{"compound": "hexagonal La2O3", "space_group": "P-3m1", "system": "Ge on La's site next to a vacancy of O, charge 0, spin 1/2, on the O site with 4 La at a mean 2.39 Å, about Cs symmetry, nucleus: Ge with 2 O at 1.91 Å, part of the defect and with the most spin", "method": "DFT-HSE06", "remark": "this charge is never the stable one", "nuclear quadrupole coupling constant CQ of ⁷³Ge [MHz]": -29.5, "η": 0.21, "local spin population from Voronoi analysis [electrons]": 0.528, "PAW-sphere s spin population of the atom [electrons]": 0.009, "p-orbital spin population in the atom's PAW sphere [electrons]": 0.215, "d-orbital spin population in the atom's PAW sphere [electrons]": 0.003}
{"compound": "zircon (ZrSiO4)", "system": "complex of a La atom occupying a Zr lattice site and a La atom occupying a Zr lattice site (La_Zr–La_Zr), charge -1, spin 1/2, about Cs symmetry, nucleus: O with 1 Si at 1.60 Å, 1 Zr at 2.14 Å and 1 La at 2.53 Å, 2.44 Å from the atom with the most spin", "method": "DFT-HSE06", "¹⁷O A-tensor eigenvalue of smallest magnitude [MHz]": 18.2, "oxygen-17 hyperfine interaction tensor eigenvalue with the middle absolute value [MHz]": 19.1, "¹⁷O A-tensor eigenvalue of largest magnitude [MHz]": -77.1, "core-polarisation term of the isotropic ¹⁷O HFCC [MHz]": 27.1}
{"compound": "metathesis reaction SnH3Cl + BH3 → SnH4 + BH2Cl in the gas phase", "method": "PW6B95-D3(BJ)//ωB97X-D3(BJ)", "remark": "not checked against measurements", "heat of reaction ΔH at 298 K [kJ mol⁻¹]": -16.6}
{"compound": "Ge dangling bond bonded to two Si atoms and one Ge atom near the interface between SiO2 and fully relaxed Si0.75Ge0.25(001)", "system": "0.9 Å into the Si0.75Ge0.25 from interface 1, total charge 0, reaction: Ge• + HF → Ge-F + H", "method": "r2SCAN + transition-state theory with a kT/h prefactor", "remark": "one path at one site in one model; the released atom ends up bonded, not free; not checked against measurements", "log10(kf/s⁻¹) with zero-point energy correction at 125 °C": -0.3, "log10(kf/s⁻¹) with zero-point energy correction at 400 °C": 5.3}
{"compound": "4H-SiC", "space_group": "P63mc", "system": "Sc on Si's site next to a vacancy of Si, on the quasi-cubic site of Si and the quasi-cubic site of Si, net spin 1 μB at charge 0 and 2 μB at charge -1", "method": "DFT-HSE06", "remark": "the same atoms are lower as another defect; the spin is unsure; may be a broken-symmetry spin state", "(-1/0) acceptor level above the valence band [eV]": 1.17, "(-1/0) acceptor level below the conduction band [eV]": 1.97}
{"compound": "aqueous-phase rupture of the Nb–N linkage in NbO(OH)2-NHNbO(OH)2, a molecular model of surface-oxidised niobium nitride, by water alone", "system": "3 further explicit waters, in pure water, hydrolysis", "method": "r2SCAN-D4/SMD//B3LYP-D4", "remark": "this method missed its lab check; the change with temperature is unreliable; the metal has fewer neighbors than in many solids, so may react far more easily than its film; the metal may hold too few waters; ωB97M-V's barriers on metals are below measured ones; forms with a further bridge, which can be much lower, were left out", "log10 of the pseudo-first-order Eyring rate constant per bond in s⁻¹ at 80 °C in pure water": 8.7, "log10 of the pseudo-first-order Eyring rate constant per bond in s⁻¹ at 160 °C in pure water": 9.6}
{"compound": "single-layer NbOCl2 with the NbOI2-type structure", "system": "at -1% biaxial strain, relaxed from a polar start", "method": "DFT-PBEsol", "remark": "the same calculation in r2SCAN+rVV10 missed its lab check", "polar metal displacement dM along the metal–oxygen chain [Å]": 0.076}
{"compound": "amorphous In-Ga-Zn-O (In:Ga:Zn = 2:1:3)", "system": "Zn atom (bonded to 4 O; 2.82 Å from the defect) at an O vacancy with one H 2.6 Å away (charge -1; as H on metal; the missing O was bonded to 3 In and 1 Zn; the metals nearest to the vacant site are In at 1.8 Å, Zn at 2.3 Å, In at 2.3 Å, In at 2.6 Å and Zn at 2.8 Å)", "method": "DFT-r2SCAN", "remark": "such values missed their lab check; a learned potential made the glass; it may ionize in a larger cell; metals trap two of the electrons, and in HSE06 such forms are almost never as stable as charge +1", "electric quadrupole interaction constant C_Q(⁶⁷Zn) [MHz]": 19.2, "quadrupole asymmetry parameter η": 0.58}
{"compound": "gas-phase reaction SiH2I2 + PH3 → PH2SiHI2 + H2", "method": "PBE0-D3(BJ)//ωB97X-D3(BJ)", "heat of reaction ΔH at 298 K [kJ mol⁻¹]": -20.3}
{"compound": "a-In-Ga-O (cation ratio In:Ga = 1:5)", "system": "O atom (bonded to 3 Ga at 1.86 to 2.03 Å), defect-free, quenched sample 8", "method": "DFT-r2SCAN", "remark": "such values missed their lab check; a learned potential made the glass", "¹⁷O QCC (C_Q) [MHz]": 4.44, "quadrupole asymmetry parameter η": 0.88}
{"compound": "Au_3/(2×1)-O/W(110) (θ_O = 0.5 ML, O at 3-fold hollow sites)", "system": "lowest form found, unreacted with the surface", "method": "r2SCAN+rVV10", "remark": "this method missed its lab check", "energy gain per atom on clustering of isolated adatoms (positive if clustering is favourable) [eV]": 0.15, "dissociation energy for loss of one atom as an isolated adatom [eV]": 0.29, "formation energy per atom with respect to bulk metal [eV]": 0.18, "binding energy per atom relative to free atoms (positive = bound) [eV]": 3.64}
{"compound": "reaction [Ce(H2O)8]³⁺ + CO3²⁻ ⇌ [Ce(CO3)(H2O)7]⁺ + H2O in aqueous solution", "system": "ligand, in any protonation state: carbonate", "method": "PBE0-D3(BJ)/SMD//B3LYP-D4 with no outer waters", "remark": "the same calculation in ωB97M-V/SMD missed its lab check; the method's mean absolute error on like measurements is 10.0 log units", "log stability constant (log₁₀ K) at 25 °C": 18.0}
{"compound": "uncharged 180° domain wall in an NbOI2-type monolayer of NbOFCl (Cl and F on alternate bridges, with the metals paired across Cl)", "system": "started between two pairs of chains, two walls per 2 cells", "method": "r2SCAN+rVV10", "remark": "not checked against measurements; the wall may be at a saddle, and functionals differ widely", "domain wall energy (negative if stripe domains are favored) [meV/Å]": -2.68, "peak polar displacement between the walls normalised to that of the uniformly polarised layer": 1.08}
{"compound": "TiN (titanium nitride)", "space_group": "Fm-3m, No. 225", "system": "ordered substitutional alloy with Co occupying 1/8 of the Ti sites, neutral Ti7CoN8 cell of symmetry Fm-3m, in tension along [100], other stresses relaxed", "method": "DFT-r2SCAN", "net magnetic moment M per 16-atom cell at tensile strain ε = 0% [μB]": 2.57, "net magnetic moment M per 16-atom cell at tensile strain ε = 1% [μB]": 2.57, "net magnetic moment M per 16-atom cell at tensile strain ε = 2.5% [μB]": 2.54, "net magnetic moment M per 16-atom cell at tensile strain ε = 5% [μB]": 2.51, "net magnetic moment M per 16-atom cell at tensile strain ε = 7.5% [μB]": 2.47, "net magnetic moment M per 16-atom cell at tensile strain ε = 10% [μB]": 2.43}
{"compound": "cubic Y2O3", "space_group": "Ia-3", "system": "Sb on Y's site, charge +1, spin 1/2, on the Y site with 6 O at a mean 2.28 Å, about C3 symmetry, nucleus: Y with 6 O at 2.24 to 2.32 Å, 4.02 Å from the atom with the most spin, mean of 3 alike", "method": "DFT-HSE06", "remark": "this charge is never the stable one; the isotropic part lacks core polarization", "isotropic part of the ⁸⁹Y hyperfine tensor [MHz]": -3.28, "A_dip(⁸⁹Y) (A∥ = A_iso + 2A_dip) [MHz]": -0.36}
{"compound": "B1 magnesium oxide", "system": "S hopping between interstitial positions, path: the lowest for long-range travel within one plane, charge +2", "method": "DFT-r2SCAN", "remark": "a rival form or path lies close; not checked against measurements", "activation volume for migration (positive when the barrier increases with pressure) [Å³]": -2.2, "strain derivative of the migration barrier for biaxial strain in the (001) plane (tensile positive), minimum over orientations [meV/%]": -115, "dE_m/dε for in-plane biaxial strain, (001) plane (ε > 0 in tension, max. over orientations) [meV/%]": 106, "min. dE_m/dε over orientations (uniaxial stress ∥ [110], tensile ε > 0) [meV/%]": -86, "maximum strain derivative of the migration barrier over orientations, uniaxial stress along [110] (tensile strain positive) [meV/%]": 116}
{"compound": "interstitial W in a-Si:H with 10 at.% H", "system": "Fermi level at mid-gap", "method": "DD-PBE0 on r2SCAN geometries", "remark": "not checked against measurements; a learned potential made the glass; no lower charge was tried", "lowest-energy charge state [e]": 0.00}
{"compound": "monoclinic zirconia", "space_group": "P2_1/c, No. 14", "system": "complex of an Y atom occupying a Zr lattice site and a Nb atom occupying a Zr lattice site (Y_Zr–Nb_Zr), charge -1, spin 1/2, about C1 symmetry, nucleus: Nb with 7 O at 2.01 to 2.28 Å, part of the defect and with the most spin", "method": "DFT-HSE06", "remark": "transition-metal guests' couplings missed their lab check; the orbital term is left out, and may be large", "anisotropic hyperfine constant b of ⁹³Nb (A∥ = a + 2b) [MHz]": 93.4}
{"compound": "reconstructed OH-terminated amorphous SiO2 surface with 2.8 HCl/nm² added", "system": "recoil ejection of Cl from the surface, kick along the outward normal to the Cl atom, which has no covalent bonds to the surface and lies 0.25 Å below the highest atom, 1.45 nm² cell at 0 K, one trajectory after a recoil of 1.915 eV, the departing fragment being the kicked atoms with any ligands that hung on them, less any that have broken away", "method": "r2SCAN molecular dynamics", "remark": "may be off, as the trajectory didn't conserve energy well; a learned potential made the glass", "height of the departing fragment above its starting position at 185.8 fs [Å]": 3.50, "height of the departing fragment above its starting position at 233.8 fs [Å]": 4.01}
{"compound": "amorphous In-Ga-Zn-O (In:Ga:Zn = 1:3:6)", "system": "Ga atom (bonded to 5 O; to 4 O without the defect; 3.80 Å from the defect) at interstitial H (charge -1; as H on metal; nearest metals Zn at 1.6 Å, Zn at 1.7 Å, Zn at 2.9 Å, Zn at 3.1 Å and Zn at 3.2 Å)", "method": "DFT-r2SCAN", "remark": "not checked against measurements; a learned potential made the glass; usually not the lowest form at this charge; includes a lasting rearrangement of the glass; without the cell's charged background, about 0.2 eV higher per unit of positive charge; with the core hole its sign may differ", "ΔEB(Ga 1s, initial state) with respect to the pristine-film Ga average [eV]": -0.06, "initial-state gallium 1s core-electron binding energy minus that of the same atom without the defect [eV]": -0.07}
{"compound": "wurtzite gallium nitride", "system": "complex of a Cd atom occupying a Ga lattice site and a Ca atom occupying a Ga lattice site (Cd_Ga–Ca_Ga), net spin 1 μB at charge +1 and 0 μB at charge 0", "method": "DFT-r2SCAN", "remark": "the spin is unsure; may be a broken-symmetry spin state; one charge would lose its carrier to a band; depends on the cell's size; such values missed their lab check", "Franck–Condon shift dFC in charge state +1, from the geometry of charge state 0 [eV]": 0.15, "Huang–Rhys factor for lattice relaxation after the charge-state change 0 → +1, evaluated in charge state +1": 2.1, "effective phonon energy at charge +1, +1/0 configuration coordinate [meV]": 19, "Franck–Condon shift dFC in charge state 0, from the geometry of charge state +1 [eV]": 0.16, "Huang–Rhys factor for lattice relaxation after the charge-state change +1 → 0, evaluated in charge state 0": 2.2, "effective phonon energy at charge 0, +1/0 configuration coordinate [meV]": 24}
{"compound": "adsorbate-free AlN(10-10)", "system": "ordered monolayer of the amine C12H27N (R-NH2 → RNH2*, R = dodecyl), 3.24 molecules per nm², 1 per cell", "method": "rev-vdW-DF2", "remark": "not checked against measurements; protons moved, so the layer isn't quite the equation's product", "reaction energy per molecule relative to the uncoated surface and gas-phase molecules (negative = favorable) [eV]": -3.38, "areal reaction energy ΔE/A (uncoated surface and gas as reference, ΔE < 0 favorable) [eV/nm²]": -11.0}
{"compound": "substitutionally Ta-doped Zn2SnO4 (P4122) (25% of Sn sites, 3.1×10²¹ cm⁻³)", "system": "periodic array of neutral dopants, at the undoped r2SCAN lattice, no spin-orbit coupling", "method": "DFT-r2SCAN", "remark": "the same calculation in HSE06 missed its lab check; the Fermi level is uncertain", "Fermi energy referenced to the VBM [eV]": 3.979, "optical band gap widening [eV]": 1.972}
{"compound": "clean Sc2O3(111) slab with the bixbyite structure", "system": "ligand transfer O* + SOCl2 → O-SOCl* + Cl*, which hands Cl to a top Sc atom (originally bonded to 5 O), 1.67 nm² cell", "method": "r2SCAN+rVV10", "remark": "the ligand ends on another atom", "Cl-Sc separation in the product between the intended bonding partners [Å]": 4.23, "S-O distance of the newly formed bond in the product [Å]": 1.56}